Computed values

Crystal & Case & Theory & Remark & T_low of the atomic layer deposition window, scanned from 50 to 400 °C [°C] \\
\hline
thermal ABC-type ALD process Co(EtCp)2/O2/NH3 for Co on the Co(0001) surface & doses: 10 Pa for 2 s then 100 Pa for 10 s then 100 Pa for 10 s, with 5 s purges & a mean-field microkinetic model on rev-vdW-DF2 (worse than guessing on published processes) & this model missed its lab check; may miss an oxide, with no Hubbard U; the model has no sink for the precursor's carbon, so any that stays limits growth; saturation is unsure, as dense layers rebuild the surface; rests on which adsorbates are assumed to crowd each other; the precursor may go on decomposing, so the real window may end far lower; the film may be impure & 275 \\
three-step thermal Ni ALD (Ni(acac)2 → HI → H2) on Ni(111) & doses: 10 Pa for 2 s then 100 Pa for 10 s then 100 Pa for 10 s, with 5 s purges, acac: acetylacetonate & a mean-field microkinetic model on optB88-vdW//rev-vdW-DF2 (worse than guessing on published processes) & this model missed its lab check; the model has no sink for the precursor's carbon, so any that stays limits growth & 200 \\